Computed values

Pd3 S8 (space group R-3) / r2SCAN+rVV10 / volume 18.0 Å³/atom
Fe3 Ga1 Rh2 (space group Immm) / r²SCAN / volume 12.9 Å³/atom
O24 V8 Y7 (space group P1) / r²SCAN / computed band-gap energy 0.32 eV
Al2 C2 Cr1 (space group I-42d), no spin / r²SCAN / theoretical density 3.91 g/cm³ / cohesive energy E<sub>c</sub> 5.03 eV per atom / density of states at the Fermi level 0.386 per eV per atom
RbAuSe (space group Cmcm), (102) surface / r2SCAN+rVV10 / surface energy γ 0.33 J/m2
CrZr15O7N17 (space group P1) / r²SCAN / computed lowest direct bandgap 0.92 eV
Pd2AlTe (space group P4/nmm) / r²SCAN / volume 19.9 Å³/atom
O1 Re3 Ta3(111) slab (space group Fd-3m) / r²SCAN / surface energy γ 2.27 J/m2
Rb6Ta5V5O28 (space group Pm) / r²SCAN / shear modulus μ 57 GPa / Young modulus 144 GPa
Cu27Pb2Sn24Sb4 (space group R-3m) / r²SCAN / computed band-gap energy 0.00 eV
B1 N2 Sb1 Sr3 (space group Pnma) / HSE / computed lowest direct bandgap 2.23 eV / computed band-gap energy (incl. SOC) 2.10 eV
Ac1 Cl1 S1 (space group F-43m) / r²SCAN / ion-clamped dielectric constant (r²SCAN) 4.36
Fe1 O6 Sr2 Ti1 (space group P4/mmm) / r2SCANh / enthalpy of formation -2.87 eV per atom
Co2 Ni7 (space group P-31m) / r²SCAN / shear modulus μ 108 GPa / Young modulus 279 GPa
SrLaMgAsO6 (space group P21/m), no spin / r²SCAN / theoretical density 6.08 g/cm³ / cohesive energy E<sub>c</sub> 5.54 eV per atom
Ni3 Pd6 Sn1 Zr2 (space group P6<sub>3</sub>/mmc) / r²SCAN / enthalpy of formation -0.54 eV per atom